- AgMnInSe3 [P1]: PET-OMat-S (machine-learned potential) volume 27.7 Å³/atom